Simulation summary

Q: What does r2SCAN+rVV10 give for polar orthorhombic (Pca21) Hf0.5Zr0.5O2 with Ca on 6.25% of the cation sites and compensating vacancies on 3.12% of the O sites ((111) film at -2% biaxial strain, one quasi-random Hf15Zr15Ca2O62 cell, single domain, axis 1 the long one and 3 along the polarization as counted from fluorite) (remark: not checked against measurements)?
A: The elastic tensor component C44 is 87 GPa, the elastic tensor component C55 is 80 GPa and the elastic tensor component C66 is 112 GPa.

Q: What does PBEsol give for Pca2₁ Hf₀.₅Zr₀.₅O₂ with 3.12% Cd on cation sites, compensated by vacancies on 1.56% of O sites (unstressed, one Zr₁₆Hf₁₅CdO₆₃ special quasi-random structure, single-domain, long axis labelled 1, positive 3 along the polarization relative to the fluorite parent phase) (remark: not checked against measurements)?
A: The elastic tensor component C44 is 80 GPa, the elastic tensor component C55 is 81 GPa and the elastic tensor component C66 is 115 GPa.

Q: What does r2SCAN+rVV10 give for HfO₂ in the polar orthorhombic phase (space group Pca2_1, No. 29) with uncompensated V_O on 3.12% of O sites (single-domain (111)-oriented film, 0% biaxial strain, Hf₃₂O₆₂ supercell, axis 1 along the long axis, axis 3 along the polarization referenced to fluorite) (remark: not checked against measurements)?
A: The elastic tensor component C44 is 98 GPa, the elastic tensor component C55 is 99 GPa and the elastic tensor component C66 is 141 GPa.

Q: What does r2SCAN+rVV10 give for Pca2₁ Hf₀.₅Zr₀.₅O₂ with 18.8% Sm on cation sites, compensated by vacancies on 4.69% of O sites (unstressed, one Hf₁₃Zr₁₃Sm₆O₆₁ special quasi-random structure, single-domain, long axis labelled 1, positive 3 along the polarization relative to the fluorite parent phase) (remark: not checked against measurements; the polar phase is strongly distorted; a more distorted form of the stress-free polar phase is lower)?
A: The elastic tensor component C44 is 61 GPa, the elastic tensor component C55 is 64 GPa and the elastic tensor component C66 is 77 GPa.

Task: estimate the PBEsol result for polar orthorhombic (Pca21) HfO₂ with Ti on 12.5% of the cation sites ((001) film, +2% biaxial strain, Hf₂₈Ti₄O₆₄ SQS cell, single domain, axis 1 = long axis, axis 3 ∥ P (fluorite reference)) (remark: not checked against measurements).
Answer: elastic tensor component C44 78 GPa, elastic tensor component C55 38 GPa and elastic tensor component C66 93 GPa

Q: What does r2SCAN+rVV10 give for polar orthorhombic (Pca21) HfO2 with In on 6.25% of the cation sites and compensating vacancies on 1.56% of the O sites ((001) film at 0% biaxial strain, one quasi-random Hf30In2O63 cell, single domain, axis 1 the long one and 3 along the polarization as counted from fluorite) (remark: not checked against measurements)?
A: The elastic tensor component C44 is 92 GPa, the elastic tensor component C55 is 89 GPa and the elastic tensor component C66 is 126 GPa.

Q: What does LDA give for the polar Pca2₁ phase of ZrO₂ with 6.25 cat.% Al and 3.12 cat.% W (unstressed, one Zr₂₉Al₂WO₆₄ special quasi-random structure, single-domain, long axis labelled 1, positive 3 along the polarization relative to the fluorite parent phase) (remark: not checked against measurements)?
A: The elastic tensor component C44 is 80 GPa, the elastic tensor component C55 is 80 GPa and the elastic tensor component C66 is 116 GPa.

Q: What does HSE06 give for the polar Pca2₁ phase of ZrO₂ with 3.12 cat.% Sr and 3.12 cat.% W (unstressed, one Zr₃₀SrWO₆₄ special quasi-random structure, single-domain, long axis labelled 1, positive 3 along the polarization relative to the fluorite parent phase) (remark: not checked against measurements)?
A: The elastic tensor component C44 is 84 GPa, the elastic tensor component C55 is 68 GPa and the elastic tensor component C66 is 111 GPa.

Q: What does r2SCAN give for Pca2₁ HfO₂ with 6.25% La on cation sites, compensated by vacancies on 1.56% of O sites ((001) film, -2% biaxial strain, Hf₃₀La₂O₆₃ SQS cell, single domain, axis 1 = long axis, axis 3 ∥ P (fluorite reference)) (remark: not checked against measurements)?
A: The elastic tensor component C44 is 94 GPa, the elastic tensor component C55 is 91 GPa and the elastic tensor component C66 is 133 GPa.

Task: estimate the r2SCAN+rVV10 result for Pca2₁ Hf₀.₅Zr₀.₅O₂ with 3.12% Ca on cation sites, compensated by vacancies on 1.56% of O sites ((001) film, -3% biaxial strain, Zr₁₆Hf₁₅CaO₆₃ SQS cell, single domain, axis 1 = long axis, axis 3 ∥ P (fluorite reference)) (remark: not checked against measurements).
Answer: elastic tensor component C44 93 GPa, elastic tensor component C55 99 GPa and elastic tensor component C66 143 GPa

Q: What does PBEsol give for polar orthorhombic (Pca21) ZrO2 with Ge on 6.25% of the cation sites and uncompensated vacancies on 1.56% of the O sites (stress-free, one quasi-random Zr30Ge2O63 cell, single domain, axis 1 the long one and 3 along the polarization as counted from fluorite) (remark: not checked against measurements)?
A: The elastic tensor component C44 is 72 GPa, the elastic tensor component C55 is 68 GPa and the elastic tensor component C66 is 101 GPa.

Task: estimate the r2SCAN result for Hf₀.₅Zr₀.₅O₂ in space group Pca2₁ (No. 29) ((111) film, +1% biaxial strain, Hf₁₆Zr₁₆O₆₄ SQS cell, single domain, axis 1 = long axis, axis 3 ∥ P (fluorite reference)) (remark: not checked against measurements).
Answer: elastic tensor component C44 89 GPa, elastic tensor component C55 80 GPa and elastic tensor component C66 121 GPa

Q: What does LDA give for Pca2₁ HfO₂ with 6.25% Al on cation sites, compensated by vacancies on 1.56% of O sites ((111) film, -2% biaxial strain, Hf₃₀Al₂O₆₃ SQS cell, single domain, axis 1 = long axis, axis 3 ∥ P (fluorite reference)) (remark: not checked against measurements; the polar phase is strongly distorted)?
A: The elastic tensor component C44 is 0.0 GPa, the elastic tensor component C55 is 49 GPa and the elastic tensor component C66 is 68 GPa.

Q: What does PBEsol give for polar orthorhombic (Pca21) Hf0.5Zr0.5O2 with Al on 6.25% of the cation sites and compensating vacancies on 1.56% of the O sites ((111) film at 0% biaxial strain, one quasi-random Hf15Zr15Al2O63 cell, single domain, axis 1 the long one and 3 along the polarization as counted from fluorite) (remark: not checked against measurements)?
A: The elastic tensor component C44 is 65 GPa, the elastic tensor component C55 is 53 GPa and the elastic tensor component C66 is 97 GPa.

Q: What does LDA give for Pca2₁ ZrO₂ with 3.12% Be on cation sites, compensated by vacancies on 1.56% of O sites (unstressed, one Zr₃₁BeO₆₃ special quasi-random structure, single-domain, long axis labelled 1, positive 3 along the polarization relative to the fluorite parent phase) (remark: not checked against measurements)?
A: The elastic tensor component C44 is 77 GPa, the elastic tensor component C55 is 68 GPa and the elastic tensor component C66 is 115 GPa.

Q: What does r2SCAN+rVV10 give for polar orthorhombic (Pca21) HfO2 with Lu on 6.25% of the cation sites and Ta on 6.25% of the cation sites (stress-free, one quasi-random Hf28Lu2Ta2O64 cell, single domain, axis 1 the long one and 3 along the polarization as counted from fluorite) (remark: not checked against measurements)?
A: The elastic tensor component C44 is 97 GPa, the elastic tensor component C55 is 97 GPa and the elastic tensor component C66 is 139 GPa.